Simulation summary

We ran PBE0@PBE on Li₄O₆TaY [C2, no. 5] (under uniaxial strain of +2.4% in the [100] direction, other dimensions fixed) and found that its calculated lowest direct bandgap is 6.589 eV.
When zinc-blende SiGe [F-43m] is calculated with GFN1-xTB (tight binding), the calculated band gap Eg is 0.34 eV. Measurements on Si0.5Ge0.5 (alloy, amorphous) find an optical gap of 1.43 eV (film, hydrogenated a-Si,Ge:H, about 50 at.% Ge, magnetron sputtered, Tauc plot).
When CGeSi₂ [P3m1, no. 156] (uniaxial strain ε = +2.25% along [1-100]) is calculated with GFN1-xTB (tight binding), the calculated band gap Eg is 0.00 eV.
We ran PBEsol on N₅Ta₄V [P-6m2, no. 187] ((0001) plane strained biaxially by +0.8%) and found that its average volume per atom is 10.4 Å³/atom.
We ran PBEsol on β-Ga2O3 [C2/m] (-2% biaxial strain in the (100) plane) and found that its strain energy Es is 6.677 meV atom⁻¹ and its mean in-plane normal stress in the tension-positive convention is -4.896 GPa.
We ran PBEsol on CNTi₂ [C2/m, no. 12] and found that its DOS within ~0.4 eV of EF is 0.309 states/eV per atom and its energy relative to the ordered Cm structure is 2.872 meV atom⁻¹.
We ran PBE+D3(BJ) on ordered Mo₀.₅W₀.₅S₂ [P-6m2, no. 187] ((0001) plane strained biaxially by +2%) and found that its strain energy Es is 11.82 meV atom⁻¹ and its mean in-plane normal stress in the tension-positive convention is 5.461 GPa.
When Mg₂P₄SiSn [I-4, no. 82] is calculated with SevenNet-0 (machine-learned potential), the wavenumber of the lowest-lying optical phonon at the Brillouin zone centre (negative if imaginary) is 107.2 cm^-1.